Simulation summary

With MACE-MPA-0 (machine-learned potential), we obtain for FeGe2SeTe2 in P3m1, trigonal (remark: not the ground state) an elastic constant C44 of 6.70 GPa, a Poisson's ratio (Hill average) of 0.376, a longitudinal speed of sound in a polycrystal of 2.966 km/s, a transverse speed of sound in a polycrystal of 1.321 km/s and an elastic Debye temperature of 154.8 K. With r²SCAN0, we obtain for AsKMg in P4/nmm, tetragonal (with the lattice vectors of KMgSb) a theoretical band gap of 2.36 eV. With LDA (VWN), we obtain for ordered Si0.625Ge0.375 in P-43m, cubic (P = 0.5 GPa) a theoretical smallest direct gap of 0.385 eV. Calculations on Ta2W in I4/mmm, tetragonal (with the lattice vectors of WMo2) with PBEsol yield a mean distance to the nearest neighbour of 2.697 Å and a mean distance from the Ta site to its 8 nearest neighbours of 2.730 Å. Calculations on ordered MoS0.25Te1.75 in Pm, monoclinic (sheared by +3.6% between the [100] and [001] axes) with PBE0@PBE yield a theoretical band gap of 1.61 eV. Calculations on ordered ScGa0.5Al0.5 in Cmmm, orthorhombic (+0.8% (100) biaxial strain) with optB86b-vdW yield a density of states within about 0.2 eV of the Fermi level of 0.625 states/eV per atom and a mean Fermi velocity of 3.092 10⁵ m/s. With GLLB-SC, we obtain for TiSiC2 in P3m1 (on the lattice of ZrSiC2) a hole mass (harmonic mean over directions) of 0.692 m_e. With PBEsol, we obtain for ordered Ta0.5Nb0.5Ru3 in P4/mmm, tetragonal a bulk modulus of 302 GPa. With SCAN, we obtain for C3Ge3Si5Zr in P3m1, trigonal a theoretical band gap of 0.00 eV. Calculations on GaIn2PSb2 in I-4m2, tetragonal (+2% axial strain along [001] at fixed cross-section) with r2SCAN yield a mean distance to the nearest neighbour of 2.649 Å, a shortest distance from Sb to its first shell of neighbours of 2.675 Å and a longest distance from Sb to its first shell of neighbours of 2.816 Å. Calculations on AsGa2InSb2 in Imm2, orthorhombic with PET-OMat-S (machine-learned potential) yield a lowest optical phonon at the zone centre (negative if imaginary) of 52.47 cm⁻¹. Calculations on FeNiPdPt in Pmmm, orthorhombic (-3.6% (010) biaxial strain) with EAM (force field) yield a volume of 12.5 Å³ per atom. With PET-OMAD-S (machine-learned potential), we obtain for Ga2PSb in P-4m2 (on the lattice of Ga2AsSb) a shear modulus (Hill average) of 33.35 GPa, a Young's modulus (Hill average) of 80.05 GPa, an elastic constant C11 of 95.61 GPa, an elastic constant C12 of 9.66 GPa, an elastic constant C13 of 28.02 GPa and an elastic constant C33 of 77.88 GPa. Calculations on ordered YTa0.5Nb0.5O4 in P2, monoclinic (P = 4 GPa) with PBE yield a longest distance from O to its first shell of neighbours of 1.979 Å and a change in volume of -2.657 %. Calculations on Zr5CN4 in C2/m (+2% biaxial strain in the (001) plane) with MACE-MPA-0 (machine-learned potential) yield an energy relative to the unstrained cell of 15.00 meV/atom and a mean in-plane stress, positive in tension of 9.380 GPa. With optB88-vdW, we obtain for Rh in Fm-3m a density of states within about 0.2 eV of the Fermi level of 1.374 states/eV per atom, a mean Fermi velocity of 5.862 10⁵ m/s, a shear modulus (Hill average) of 148.9 GPa, a Young's modulus (Hill average) of 375.1 GPa, an elastic constant C11 of 409.8 GPa and an elastic constant C12 of 184.6 GPa. As measured, it has a shear modulus of 150 GPa (298 K), a Young's modulus of 379 GPa (293 K, low reliability), a C11 of 413 GPa (single crystal) and a C12 of 194 GPa (single crystal).